{"formula": "tetragonal Sr4As2O", "sg": "I4/mmm, no. 139", "case": "(0 0 1)-oriented surface", "xc": "r2SCAN+rVV10", "ionisation energy [eV]": 3.24}
{"formula": "Ba2AlTaO6", "sg": "Fm-3m", "case": "(211) surface", "xc": "DFT-r2SCAN", "surface energy σ [J m⁻²]": 1.27}
{"formula": "tetragonal PbTe3", "sg": "P4/mmm, no. 123", "case": "(2 1 1)-oriented surface", "xc": "r2SCAN+rVV10", "surface energy σ [J m⁻²]": 0.34}
{"formula": "monoclinic cadmium tetraiodomercurate", "sg": "P2/m, no. 10", "xc": "DFT-r2SCAN", "calculated E_g^dir [eV]": 1.81}